First-principles data

[r2SCAN] ordered Hf₀.₂₅Zr₀.₇₅O₂ (space group Immm): calculated E_gap = 4.19 eV